First-principles data

Calculations on (2,4-dimethylpentadienyl)(ethylcyclopentadienyl)ruthenium adsorbed on a full inhibitor layer of trimethoxy(propyl)silane (bound by Si(nPr)(OMe)3 + H* → SiC5H13O2* + CH4O; 2.8 per nm²), less one molecule per cell, on a-SiO2 with a surface OH coverage of 4.1 per nm² (1.45 nm² cell, gas at 10 Pa) with transition-state theory on HSE06-D3(BJ)//r2SCAN+rVV10 (remark: not checked against measurements; one patch of a glass that a learned potential made; the slab has a lower form; with estimated vibrations) yield a log10 of the equilibrium fractional coverage of the molecular (non-dissociated) precursor state at 250 °C, ignoring its reactions of -6.9.